1. hafnium germanate (100) (I4̄m2), 7.7-Å-thick slab: GGA-PBEsol IP 6.7 eV
2. Hg₂Zn₃S₄Se (112̄0) (R3m), 5.9-Å-thick slab: GGA-PBE IP 6.0 eV